Computed values

hybrid DFT (HSE06) run on BaAgSb in P-6m2 finished: calculated smallest direct gap = 1.380 eV
DFT (LDA) run on Cl4H2KRb in #97 finished: volume = 22.6 Å³ per atom
DFT-PBEsol run on CGeSn in #156 (remark: without LO-TO splitting) finished: highest zone-center phonon = 694 cm⁻¹
HSE06+D3 run on Li2TeIBr5 in Cm finished: shortest distance from I to its first shell of neighbours = 2.841 Å, longest distance from I to its first shell of neighbours = 3.040 Å
rMS-RPBEl run on PdRuSc2 in #123 finished: volume = 17.3 Å³ per atom
DFT (r2SCAN) run on AuCuSi2Sr in #119, -1.6% uniaxial strain parallel to [001] finished: volume = 18.5 Å³ per atom
optPBE-vdW run on O4V2Zr in #74, lattice fixed to that of TiV2O4 finished: largest spin moment on one atom = 2.286 μB
BLYP run on GeO4Ti in #65, +0.75% uniaxial strain parallel to [001] finished: volume = 10.7 Å³ per atom
DFT (r2SCAN) run on GaIn4P4Sb in #160 finished: lattice constant a = 4.200 Å, lattice constant c = 51.80 Å, density = 4.876 g/cm³, mean distance to the nearest neighbour = 2.529 Å
DFT-PBEsol run on Nb6CN5 in R32 finished: volume = 10.7 Å³ per atom
DFT (r2SCAN) run on BeGeNa2S3Se in #1 finished: volume = 21.5 Å³ per atom
DFT (r2SCAN) run on Cd3SSe2TeZn in #8, +2% uniaxial strain parallel to [010] finished: lowest optical phonon at the zone centre (negative if imaginary) = 33.65 cm⁻¹
DFT-PBEsol run on Ga2Al4N3As3 in Cm, +1.6% uniaxial strain along [100], other dimensions held finished: mean distance to the nearest neighbour = 2.089 Å, shortest distance from N to its first shell of neighbours = 1.882 Å, longest distance from N to its first shell of neighbours = 2.093 Å
PET-MAD-S 1.6 (machine-learned potential) run on Ag3ScY in #63 finished: transverse speed of sound in a polycrystal = 1.879 km/s, elastic Debye temperature = 228.3 K
hybrid DFT (HSE06) run on RhY2 in #166, lattice fixed to that of La2Rh (remark: doubtful: it relaxed to a cell whose proportions differ from the given one's by over 8%) finished: calculated band gap = 0.00 eV
DFT-PBEsol run on AuCuLu2 in #225 finished: density = 12.71 g/cm³, mean distance to the nearest neighbour = 2.958 Å, lattice constant a = 6.832 Å, mean distance from the Lu site to its 8 nearest neighbours = 2.958 Å
BLYP run on B2LuRhRu2 in #65 finished: density of states within about 0.2 eV of the Fermi level = 0.555 states/eV per atom
DFT-PBEsol run on La2PSe in P4/mmm (remark: without LO-TO splitting) finished: highest zone-center phonon = 225 cm⁻¹
DFT (r2SCAN) run on BrFK in #139 finished: volume = 23.8 Å³ per atom
DFT-PBEsol run on C2GaTi3 MAX phase finished: lowest optical phonon at the zone centre (negative if imaginary) = 77.04 cm⁻¹, resistivity from phonons at 300 K (in the basal plane) = 12.73 μΩ cm, resistivity from phonons at 300 K (along c) = 67.63 μΩ cm, electron-phonon coupling constant λ = 0.220, electrons' mean free path at 300 K = 10.54 nm
vdW-DF2 run on ordered Mg0.2Zn0.8Te in #119 finished: formation energy = -0.62 eV per atom
TPSS run on C4Hf2TaW in #139 (remark: doubtful: it includes the strain energy of another functional's geometry) finished: formation energy = -0.71 eV per atom
LDA+SOC run on MgYIr2Ga2 in P-3m1 finished: density of states within about 0.2 eV of the Fermi level = 0.298 states/eV per atom
DFT-PBEsol run on HfZr2 in #191, (0001) plane strained biaxially by -1.5% finished: lowest optical phonon at the zone centre (negative if imaginary) = 80.32 cm⁻¹
DFT-PBEsol run on Cl6HfHg in #148 finished: lowest optical phonon at the zone centre (negative if imaginary) = 40.21 cm⁻¹, mean electronic relative permittivity = 4.629, long-wavelength refractive index (mean over directions) = 2.151, birefringence (extraordinary less ordinary index) = 0.078
Stillinger-Weber (force field) run on Cd2HgSSe2TeZn in #6 finished: transverse speed of sound in a polycrystal = 2.076 km/s, elastic Debye temperature = 229.9 K
DFT-PBEsol run on Ta3W6NbNi2 in Immm, on the lattice of Ta3W6NbMo2 finished: lowest optical phonon at the zone centre (negative if imaginary) = 101.4 cm⁻¹
DFT-PBEsol run on silver gallium selenide in #115, uniaxial strain ∥ [110]: +2.4%, transverse dimensions constant finished: energy relative to the unstrained cell = 2.802 meV/atom, uniaxial stress, positive in tension = 1.644 GPa
DFT (LDA) run on P2YZr in #123 finished: density of states within about 0.2 eV of the Fermi level = 0.335 states/eV per atom, mean Fermi velocity = 7.292 10⁵ m/s
hybrid DFT (HSE06) run on AgAsCaO4 in #63 finished: formation energy = -1.74 eV per atom
PET-OMAD-S (machine-learned potential) run on In2Te in #63, (100) plane strained biaxially by +1% finished: volume = 29.4 Å³ per atom
r2SCAN+SOC run on CaMg6Sc in P-6m2 finished: calculated band gap = 0.00 eV